First-principles data

According to PET-MAD-S 1.6 (machine-learned potential), Sr2ZnN2 (I4/mmm) has an E_f of -0.8 eV atom⁻¹.
At the PBE+D3(BJ) level, Al2CO (F-43m) shows an E_f of -1.1 eV atom⁻¹.
At the PBEsol level, AlTaO4 (P-4m2) shows an E_f of -2.8 eV atom⁻¹.
At the LDA level, CdZnSe2 (P-4m2) shows an E_f of -0.5 eV atom⁻¹.
According to PBE, AgCu7O4 (R-3m) (remark: doubtful: it includes the strain energy of another functional's geometry) has an E_f of -0.3 eV atom⁻¹.
According to PW91, TaP (P-62m) (remark: doubtful: it includes the strain energy of another functional's geometry) has an E_f of -0.4 eV atom⁻¹.
At the PBE+U level, CsCoAsO4 (Pna21) shows an E_f of -1.8 eV atom⁻¹.
At the RPBE level, CuNbO3 (R-3c) (remark: doubtful: it includes the strain energy of another functional's geometry) shows an E_f of -1.7 eV atom⁻¹.